Simulation summary

OH-terminated amorphous SiO2 (4.1 OH nm⁻²), band of the Mo-Cl stretch of Cl bonded to Mo (one mode per cell) at the reacting site before the step O-H* + (O)2MoCl3* → (O)3MoCl2* + HCl (earlier: MoCl5 binds at O-H and loses Cl as HCl, then the grafted group loses Cl as HCl to another O-H), supercell cross-section 1.5 nm² / r2SCAN+rVV10 (remark: one small patch, and a learned potential made the glass) / mean length of the bonds involved in the stretch: 2.245 angstrom
Si•(O₂Si) dangling bond near the Si(111)/SiO2 boundary, 1.4 Å into the amorphous SiO2 from interface 1, total charge 0, reaction: Si-H + H′2 → Si-H′ + HH′ / r2SCAN meta-GGA (remark: one path at one site in one model; the same calculation in HSE06 missed its lab check) / ΔE‡ (forward): 2.03 eV / reverse reaction barrier: 2.03 eV / reaction energy (negative = exothermic): 0.00 eV
HfZrO4 [Pc], Sb_{Hf}, μ_tot(q = -2) = 1 μB, μ_tot(q = -3) = 0 μB, q = -3 in a metastable atomic configuration / HSE06 hybrid DFT (remark: one charge is never the lowest (negative U); the same atoms are lower as another defect; from an extrapolated curve; such values missed their lab check) / reorganization energy in charge state -3, from the optimized geometry of charge state -2: 1.42 eV / SHR in charge state -3, from the geometry of charge state -2: 56
an O vacancy with added 2 H near the interface of amorphous Al2O3 on amorphous SiO2, 1.2 Å into the amorphous Al2O3 from interface 1 / r2SCAN meta-GGA (remark: one site in one model; includes a wider rearrangement of the stack; an unsure charge correction; a lower structure may be missing; not checked against measurements) / energy of reaction for passivation, atoms referenced to H2 molecules, Fermi energy at midgap of a-Al2O3 (negative = exothermic): 0.44 eV
reaction Ir(EtCp)(CO)2* → Ir(cyclo[C(CHCH3)CHCHCHCH])(CO)2* + H* on Ir(111) precovered with 5.6 CO per nm², cell cross-section 1.61 nm^2 / harmonic transition-state theory on r2SCAN+rVV10//rev-vdW-DF2 (remark: the same calculation in rev-vdW-DF2 missed its lab check on clean surfaces' barriers; any barrier to entering the layer is left out; may be too fast, as any rise to the separated fragments isn't counted) / log10(reaction probability per collision from the gas) at 300 °C, site blocking by the layer ignored: 0.0
a shorted capacitor of polar (Pca21) Hf0.5Zr0.5O2 (001) between Ir(001) electrodes, 8 cation planes thick, ordered alloy, fcc Ir strained to fit the film, abrupt single-domain model, polarization counted from cubic fluorite / RPBE on r2SCAN+rVV10 geometries (remark: not checked against measurements; the electrode is strained by up to 7.4%; an electrode reconstructed) / internal electric field along the film normal (positive along the polarization): 4.6 MV/cm
Cu(CH3CH(CH3)NC(CH3)NC(CH3)CH3)* ⟶ Cu* + CH3CH(CH3)NC(CH3)NC(CH3)CH3* over the mixed Al/Cu termination of θ-phase CuAl2(101) / harmonic transition-state theory on RPBE//rev-vdW-DF2 / lg(k_fwd/s⁻¹) at 200 °C: 9.5 / lg(k_fwd/s⁻¹) at 300 °C: 10.0 / lg(k_fwd/s⁻¹) at 400 °C: 10.4 / log10 of the backward rate constant in site⁻¹ s⁻¹ at 300 °C and unit coverages: 9.0
the aqueous cleavage of the Si-O bond of Si(OH)2F-OSi(OH)3 (a cluster model of SiO2) by H3PO4, 6 further explicit waters, etchant at 1 mol/L, an alternative to the lowest path found, associative path / PBE0-D3(BJ)/SMD//B3LYP-D4 (remark: this method missed its lab check) / maximum Gibbs energy rise from the reactants or any minimum to a later transition state at 25 °C: 56.3 kJ/mol
clean Si0.5Ge0.5(100) with the p(2×2) buckled-dimer reconstruction, one impact of a neutral 50 eV Ar atom, incident at 55° from the normal, on a line that passes 0.66 Å from Si 3.0 Å below the top and 1.91 Å from Si 1.8 Å below the top, slab at 0 K / RPBE on r2SCAN geometries (remark: not checked against measurements; not converged with the k-mesh; one trajectory, not a mean) / energy of the relaxed post-impact slab and all outgoing species at rest, relative to the initial slab plus the isolated projectile: 7.02 eV
AlH3(N(CH3)3) adsorbed on Al-terminated γ-TiAl(110) precovered with 6.6 I per nm², cell cross-section 1.37 nm^2 / rev-vdW-DF2 (remark: the layer rearranges into a higher form than its reference, and a lower one may exist; it may split as it lands; may include a further rebuilding of the surface) / d_min(Al_ads-Al_surf): 3.02 angstrom / smallest bond length between H of the adsorbate and Al of the surface: 1.75 angstrom / smallest bond length between H of the adsorbate and Ti of the surface: 1.87 angstrom / r(Al–N) within the adsorbate: 2.10 angstrom / r(C–N) within the adsorbate: 1.49 angstrom / largest Al-H bond length inside the adsorbate: 1.94 angstrom
gas-phase insertion TaH3Cp2 + SiF2 → TaH2(SiHF2)Cp2 / PW6B95-D3(BJ)//ωB97X-D3(BJ) (remark: the same calculation in ωB97M-V missed its lab check on activation energies) / activation enthalpy ΔH‡ at 298 K for the singlet pathway from isolated reactants: -33.5 kJ/mol
CdTe, Cl_{Te}-V_{Cd} associate, charge state -1 / r2SCAN meta-GGA / average partial charge from Bader analysis of 3 cadmium atoms 3.5 Å away from the defect center: 0.70 e / average partial charge from Bader analysis of 3 tellurium atoms 3.5 Å away from the defect center: -0.52 e / average partial charge from Bader analysis of 6 cadmium atoms 4.8 Å away from the defect center: 0.58 e / average partial charge from Bader analysis of 3 tellurium atoms 5.6 Å away from the defect center: -0.59 e / average partial charge from Bader analysis of 3 cadmium atoms 5.9 Å away from the defect center: 0.58 e
gaseous GaCl3(AsH3), name: (arsine)trichlorogallium / G0W0@ωB97X-D3(BJ)//ωB97X-D3(BJ) / electron binding energy of occupied level 1, numbered downward from the highest with degenerate levels taken together: 11.2 eV
gaseous As(NHMe)3, name: tris(methylamino)arsine / binary-encounter-Bethe (BEB) theory on Hartree-Fock orbitals with an ωB97M-V threshold (remark: not checked against measurements) / total cross section for ionization by electron impact at 10 eV: 0.419 Å² / total cross section for ionization by electron impact at 12 eV: 1.22 Å² / total cross section for ionization by electron impact at 15 eV: 2.90 Å² / total cross section for ionization by electron impact at 20 eV: 6.81 Å² / total cross section for ionization by electron impact at 30 eV: 12.8 Å² / total cross section for ionization by electron impact at 50 eV: 17.9 Å²
alpha-Al2O3 [R-3c], Cl on O's site, charge +1, C2 symmetry / r2SCAN meta-GGA / mean Cl–Al distance (defect Cl to 2 Al neighbours): 2.125 angstrom / net μ_spin: 0 Bohr magnetons
a-HfO2 on a-In2O3, Hf atom (bonded to 5 O at 1.90 to 2.17 Å; 3.1 Å from the defect's centre; 2.3 Å into the amorphous HfO2 from the interface) at an O vacancy with 2 La in place of 2 Hf beside it (charge 0; 1.6 Å into the amorphous HfO2 from the interface) in a stack / PBEsol ΔSCF on HSE06 geometries (remark: atoms' shifts narrowly missed their lab check; one small model of the interface; includes a wider rearrangement of the stack; the frozen core made Hf's shifts 21% too large in test molecules) / Hf 4f binding energy shift relative to the average inside the defect-free amorphous HfO2: -0.23 eV / initial-state contribution to the Hf 4f core-level shift relative to the mean line position inside defect-free amorphous HfO2: -0.27 eV / final-state relaxation component of the hafnium 4f photoemission shift from the average line inside the amorphous HfO2 before the defect is introduced: 0.04 eV